We ran SevenNet-0 (machine-learned potential) on B1 NbC (under biaxial strain of +1.6% in the (001) plane, other dimensions fixed) (remark: without LO-TO splitting) and found that its top zone-centre optical mode is 389 cm^-1. When unstrained NbC (Fm-3m) is measured, the zone-centre TO phonon is 17 THz (zone-centre optical mode, TO and LO not distinguished).

When CoPt<sub>2</sub>Ni [No. 47] is calculated with MACE-MPA-0 (machine-learned potential) (remark: without LO-TO splitting), the top zone-centre optical mode is 206 cm^-1.

We ran DFT (PBE) on HfSiC2 [P3m1] (+1.5% shear strain between [1-100] and [0001]) (remark: without LO-TO splitting) and found that its top zone-centre optical mode is 804 cm^-1.

We ran DFT (PBE) on BiAlPAs [No. 156] (remark: without LO-TO splitting) and found that its top zone-centre optical mode is 431 cm^-1.

We ran DFT (PBE) on a two-dimensional (2D) nanosheet of BiSbSeTe<sub>2</sub> (remark: without LO-TO splitting) and found that its top zone-centre optical mode is 170 cm^-1.

We ran SevenNet-l3i5+D3(BJ) (machine-learned potential) on ordered Ba<sub>0.5</sub>Sr<sub>0.5</sub>TiO<sub>3</sub> [No. 38] (remark: without LO-TO splitting) and found that its top zone-centre optical mode is 707 cm^-1.

When W<sub>2</sub>MoC<sub>3</sub> [No. 187] is calculated with PET-OMat-S (machine-learned potential) (remark: without LO-TO splitting), the top zone-centre optical mode is 723 cm^-1.

When Cs<sub>2</sub>SnI<sub>6</sub> double perovskite (under biaxial strain of -3% in the (001) plane, other dimensions fixed) is calculated with DFT (r2SCAN) (remark: without LO-TO splitting), the top zone-centre optical mode is 165 cm^-1.

When TaTi2PtSi4 [Pmmm] is calculated with PET-OMat-S (machine-learned potential) (remark: without LO-TO splitting), the top zone-centre optical mode is 384 cm^-1.

When HfNbC<sub>2</sub> [No. 123] (+4.5% equibiaxial strain in (001)) is calculated with DFT (PBEsol) (remark: without LO-TO splitting), the top zone-centre optical mode is 665 cm^-1.

When ZrSi<sub>2</sub>Ge<sub>3</sub> [No. 119] is calculated with MACE-MPA-0 (machine-learned potential) (remark: without LO-TO splitting), the top zone-centre optical mode is 308 cm^-1.

When MoPdSi [No. 216] is calculated with MACE-MPA-0 (machine-learned potential) (remark: without LO-TO splitting), the top zone-centre optical mode is 272 cm^-1.

When BaSb<sub>2</sub> [No. 191] is calculated with PET-MAD-S 1.6 (machine-learned potential) (remark: without LO-TO splitting), the top zone-centre optical mode is 103 cm^-1.

We ran DFT (PBEsol) on YSc<sub>2</sub>InN<sub>4</sub> [No. 119] (remark: without LO-TO splitting) and found that its top zone-centre optical mode is 508 cm^-1.

When Mg4SnSiO8 [F-43m] is calculated with DFT-LDA (remark: without LO-TO splitting), the top zone-centre optical mode is 796 cm^-1.

When HfMoTi<sub>2</sub>O<sub>8</sub> [No. 89] is calculated with MACE-MPA-0 (machine-learned potential) (remark: without LO-TO splitting), the top zone-centre optical mode is 677 cm^-1.